crystal, space group, method, remark, result
LaCaNO, No. 160, r²SCAN, doubtful, hole eff. mass (directional harmonic avg.) 7.045 m₀
CdBeGe2As4, No. 82, r²SCAN, -, hole eff. mass (directional harmonic avg.) 0.130 m₀; Voigt–Reuss–Hill shear modulus 41.68 GPa; VRH Young's modulus 104.0 GPa; elastic stiffness c11 107.5 GPa; elastic stiffness c12 48.61 GPa
Cu2GaAlTe4, I-4, PBEsol, -, hole eff. mass (directional harmonic avg.) 0.190 m₀; Voigt–Reuss–Hill shear modulus 26.19 GPa; VRH Young's modulus 68.15 GPa; elastic stiffness c11 79.76 GPa; elastic stiffness c12 45.77 GPa
ordered Cd0.25Mg0.75O, No. 166, PBEsol+U, doubtful, hole eff. mass (directional harmonic avg.) 0.950 m₀
ZrCaGe2O7, No. 5, N12, doubtful, hole eff. mass (directional harmonic avg.) 2.336 m₀
La2Se2HF, No. 187, LDA, -, hole eff. mass (directional harmonic avg.) 0.936 m₀
SiWO5, No. 15, PBEsol, -, hole eff. mass (directional harmonic avg.) 3.119 m₀; Voigt–Reuss–Hill shear modulus 53.29 GPa; VRH Young's modulus 130.4 GPa; ν_VRH 0.223; polycrystalline longitudinal sound velocity 5.263 km s⁻¹; polycrystalline shear wave velocity 3.141 km s⁻¹
ZnCd4SeTe4, No. 160, PBEsol, -, hole eff. mass (directional harmonic avg.) 0.137 m₀